First-principles data

compound & space group & system & theory & result \\
\hline
apatite-type Sr₅(PO₄)₃Cl & - & (101̄0) face, outermost layer half a plane of Sr, subsurface 2 O and, on the other side, outermost layer half a plane of Sr, subsurface O & r²SCAN & γ_avg 0.96 J m⁻²; filled surface-state position with respect to the VB maximum 0.81 eV; bulk CBM minus lowest unoccupied surface-state energy 1.59 eV; mean direction-averaged surface stress (tensile positive) -0.1 N/m \\
AgAlGeO₄ & I4̄, #82 & (112) face, outermost layer half a plane of O, subsurface AgAlGe and, on the other side, outermost layer half a plane of O, subsurface 2 O and AgAlGe & r²SCAN & γ_avg 1.18 J m⁻²; filled surface-state position with respect to the VB maximum 0.48 eV; mean direction-averaged surface stress (tensile positive) -0.4 N/m \\
Lu₆FeSb₂ & P6̄2m, #189 & (0001) face, outermost layer Lu₃Sb₂, subsurface Lu₃Fe and, on the other side, outermost layer Lu₃Fe, subsurface Lu₃Sb₂ & r²SCAN & γ_avg 1.26 J m⁻²; mean direction-averaged surface stress (tensile positive) 1.0 N/m \\
ZrMnRh₂ & P4/mmm, #123 & (001) face, outermost layer ZrMn, subsurface 2 Rh and, on the other side, outermost layer 2 Rh, subsurface ZrMn & r²SCAN & γ_avg 2.51 J m⁻²; mean direction-averaged surface stress (tensile positive) 1.2 N/m \\
MgHg₄S₅ & I4̄m2, #119 & (001) face, outermost layer half a plane of Hg, subsurface S, Hg, S, Hg, S and Hg and, on the other side, outermost layer half a plane of Hg, subsurface S and Mg & r2SCAN+rVV10 & γ_avg 0.34 J m⁻²; mean direction-averaged surface stress (tensile positive) 0.1 N/m \\
LuNiO₃ & P2₁/c, #14 & (001) face, outermost layer LuO, subsurface O and, on the other side, outermost layer O, subsurface Ni & r²SCAN & γ_avg 1.93 J m⁻²; mean direction-averaged surface stress (tensile positive) 1.3 N/m \\
V₄GeC₂As & P6̄m2, #187 & (101̄0) face, outermost layer Ge (out of V₂Ge), subsurface 2 V (out of V₂As) and 2 C and, on the other side, outermost layer As (out of V₂As), subsurface 2 V (out of V₂Ge) and 2 C & r²SCAN & γ_avg 1.79 J m⁻²; mean direction-averaged surface stress (tensile positive) 3.0 N/m \\
Ca₅AuZn₂ & I4/mcm, #140 & (110) face, outermost layer 2 Ca, subsurface Ca₂Au₂ and, on the other side, outermost layer Zn, subsurface Ca₄Zn₂ & r²SCAN & γ_avg 0.73 J m⁻²; mean direction-averaged surface stress (tensile positive) 0.3 N/m \\
SrHgPb & P6₃mc, #186 & (0001) face, outermost layer half a plane of Sr, subsurface Hg and, on the other side, outermost layer half a plane of Sr, subsurface Pb & r²SCAN & γ_avg 0.70 J m⁻²; mean direction-averaged surface stress (tensile positive) 0.6 N/m \\
rock salt YTe & - & (111) face, outermost layer Y, subsurface Te and, on the other side, outermost layer Te, subsurface Y & r2SCAN+rVV10 & γ_avg 1.06 J m⁻²; mean direction-averaged surface stress (tensile positive) 0.8 N/m \\
Y3Mg2Au3In & Amm2 & (010) surface, ending in half a plane of Mg over Au and, on the other side, ending in half a plane of Mg over YAuIn & r²SCAN & γ_avg 1.22 J m⁻²; mean direction-averaged surface stress (tensile positive) 1.0 N/m \\
HgCdTe₂ & R3m, #160 & (011̄8) face, outermost layer HgCdTe₂, subsurface HgCdTe₂ & r2SCAN+rVV10 & γ_avg 0.31 J m⁻²; mean direction-averaged surface stress (tensile positive) 0.4 N/m \\
Sr4Hf3SnO12 & P-1 & (001) surface, ending in 2 O over HfSn and, on the other side, ending in Sr2O2 over 2 O and 2 Hf & r²SCAN & γ_avg 1.31 J m⁻²; filled surface-state position with respect to the VB maximum 0.66 eV; bulk CBM minus lowest unoccupied surface-state energy 1.40 eV; mean direction-averaged surface stress (tensile positive) 1.7 N/m \\
Co13Ga3 & Amm2 & (100) surface, ending in Co3Ga over 4 Co and, on the other side, ending in Co3Ga over Co3Ga and 4 Co & r²SCAN & γ_avg 1.92 J m⁻²; mean direction-averaged surface stress (tensile positive) 2.5 N/m \\
Mn₂CoGa & Imm2, #44 & (011) face, outermost layer Mn, subsurface Co and, on the other side, outermost layer Mn, subsurface Ga & r²SCAN & γ_avg 1.97 J m⁻²; mean direction-averaged surface stress (tensile positive) 2.0 N/m \\
anti-K2NiF4-type Ca₄Sb₂O & - & (101) face, outermost layer CaO, subsurface Ca and, on the other side, outermost layer Ca, subsurface Sb & r2SCAN+rVV10 & γ_avg 0.94 J m⁻²; mean direction-averaged surface stress (tensile positive) 0.0 N/m \\